First-principles data

When the Sn$_{3}$Zr$_{5}$P(11-22) surface (No. 193) is calculated with RPBE, the H adsorption energy (RPBE) is -0.911 eV. We ran r2SCANh on Al$_{8}$Cd$_{16}$Ag$_{7}$NaS$_{32}$ (No. 121) and found that its heat of formation is -0.93 eV/atom. We ran GGA-PBEsol on the Ac$_{3}$P$_{2}$S(010) surface (No. 71) and found that its vacuum work function is 2.60 eV. When zinc-blende gallium nitride (No. 216) is calculated with derived from a search for surface states (r2SCAN), the fraction of the bulk semilocal band gap retained at the surface is 90 %. When the point defect Zn$_{\mathrm{i}}$ in SnAg$_{2}$Te$_{2}$S (No. 36) is calculated with r2SCAN+rVV10, against HSE06's band edges, the donor ionization energy is 0.21 eV and the deepest defect energy level (above the VBM or below the CBM, whichever is closer) is 0.26 eV. We ran r²SCAN on the (100) surface of LaCuAl3 (I4mm) and found that its E$_{surf}$ is 1.36 J m⁻². When barium metasilicate (No. 15) is calculated with r²SCAN (remark: without LO-TO splitting), the highest phonon wavenumber at q = 0 (without LO–TO splitting) is 1118 cm^-1. When the Ag$_{4}$SO$_{4}$Te(111) surface (No. 198) is calculated with r²SCAN (remark: may be polar), the E$_{surf}$ is 0.50 J m⁻². When Ga$_{8}$O$_{18}$B$_{4}$ (No. 8) is calculated with HSE, the theoretical E$_{g}$ (direct) is 4.84 eV and the theoretical band gap in the presence of spin-orbit coupling is 4.82 eV. Experiment gives Ga8O18B4 (C2/m) a band gap of 4.46 eV (powder, hydrothermal synthesis) and a band gap of 4.46 eV (powder, sol-gel synthesis). We ran GGA-PBEsol on Pb$_{3}$Zr$_{5}$ (No. 193) and found that its shear modulus is 42 GPa and its Young's modulus E is 112 GPa. We ran r2SCANh on Ga$_{7}$Bi$_{24}$YO$_{48}$ (No. 8) and found that its theoretical E$_{g}$ (direct) is 3.39 eV, its theoretical band gap in the presence of spin-orbit coupling is 3.00 eV and its ρ$_{calc}$ is 8.45 g/cm^3. We ran band alignment in G0W0 (on r2SCAN's bands) on the Al$_{4}$CdAs$_{4}$S(11-4) surface (No. 8) and found that its IP (G0W0) is 6.46 eV and its electron affinity χ of the lowest-energy surface from G_0W_0 is 3.69 eV. We ran r²SCAN on Sn$_{9}$TiO$_{20}$ (No. 12) and found that its bulk modulus B is 210 GPa. When IrNb$_{36}$Si$_{23}$ (No. 25) is calculated with r²SCAN, the net magnetization is 0.00 μ_B/atom. When the rock-salt titanium nitride(100) surface (No. 225) (slab: large) is calculated with the study of adsorption in HSE06+D4 (starting from r2SCAN's structures), the HSE06+D4 adsorption energy of nitrogen is 1.05 eV. When NaAlH4 (I41/a) is calculated with HSE, the theoretical E$_{g}$ is 5.78 eV.